Simulation summary

PbCdSnS3 (P3m1), neutral Cd-on-Sn antisite, 24-atom cell, from the pure elements by r2SCAN meta-GGA => formation energy -0.59 eV
Zn4Au2EuSrGe2 (Amm2, No. 38) by PBEsol+SOC => magnetic moment 0.68 μB per atom
Zn3HgCdS5 (Pm, No. 6) by DFT (PBEsol) => hole mass (harmonic mean over directions) 0.351 m_e, energy of mixing from Hg2Zn3S5 and Cd2Zn3S5 in the R3m structure -0.300 meV/atom
Mo3S2Se3Te (Cm), sheet, 2 layers by SG4 (remark: doubtful) => ionization energy 4.17 eV
GaIn6P4As3 (Cm, No. 8) by SG4 => theoretical gap between filled and empty levels 0.147 eV
Cr5CsS8 (C2/m, No. 12) by r2SCAN+rVV10 (remark: not the ground state) => theoretical widest gap near the Fermi level 0.914 eV, theoretical gap between filled and empty levels 0.914 eV
Ba5Ag2Sn (Fmmm), Pd substituting for Ag, 1 in 8 by HSE06 hybrid DFT => density of states within about 0.4 eV of the Fermi level 0.742 states/eV per atom
LiAg3Lu4Te8 (P-3m1) by r2SCAN meta-GGA => formation energy -1.12 eV per atom
RhLaAsO (P4/nmm, No. 129), neutral Va_Rh, 32-atom cell, from the pure elements by r2SCAN+rVV10+SOC (remark: doubtful: it includes the strain energy of another functional's geometry) => formation energy 1.36 eV
AuAgRb2H6 (I4/mmm, No. 139) by r2SCAN meta-GGA => theoretical band gap 2.28 eV
Cu5Ni4Co (C2/m, No. 12) by HISS => magnetic moment 0.41 μB per atom
Sn3Ge2 (F222, No. 22), Sb_Sn (site 2 of 3), 1 in 18 by DFT (PBEsol) => substitution energy 0.46 eV
V2CGe(11-20) surface (R3m, No. 160), 4.4 Å film by r2SCAN meta-GGA (remark: doubtful: the cells may be in different spin or electronic states, so their differences needn't come from the stated change) => surface energy 2.51 J/m²
Cd4S3Se (C2/m), (010) surface, 5.8 Å film by HSE06 hybrid DFT => density of states within about 0.2 eV of the Fermi level 0.132 states/eV per atom
Cu13Au2(0 1 0) surface (P-1, No. 2), 10.8 Å film by r2SCAN meta-GGA => density of states within about 0.2 eV of the Fermi level 0.284 states/eV per atom
CaYCuTe3 (P21/m), (010) surface, 4.2 Å film by r2SCAN+rVV10+SOC => electron affinity 3.41 eV
chalcopyrite AgInSe2 (I-42d), As substituting for In, 1 in 8 by r2SCAN+D3(BJ) (remark: doubtful: it includes the strain energy of another functional's geometry) => substitution energy 2.44 eV
Ba3Au (Cmcm), (110) surface, 4.2 Å film by DFT (PBEsol) (remark: doubtful) => density of states within about 0.2 eV of the Fermi level 1.287 states/eV per atom
Sn4S3Se3Te2 (Pm) by r2SCAN+rVV10 => density of states within about 0.4 eV of the Fermi level 0.186 states/eV per atom
CuSr2O2ClI(1 0 0) surface (I4mm, No. 107), 9.9 Å film by r2SCAN meta-GGA => work function 4.43 eV
Ba3CaSe4 (Cmmm), S substituting for Se (next to 5 Ba and 1 Ca), 1 in 16 by HSE06 hybrid DFT => theoretical widest gap near the Fermi level 2.769 eV, theoretical gap between filled and empty levels 2.769 eV
Au2CuTe4 (C2/m, No. 12), neutral B_i, 28-atom cell by BEEF-vdW => density of states within about 0.4 eV of the Fermi level 0.469 states/eV per atom
V2O5 (Cc), neutral O vacancy (site 5 of 5), 28-atom cell, V-rich by HSE06 hybrid DFT (remark: doubtful: it includes the strain energy of another functional's geometry) => formation energy -2.31 eV
Ba9SrCa2 (P4/mmm), neutral C interstitial, 24-atom cell by r2SCAN meta-GGA => largest shift of a host atom 0.581 Å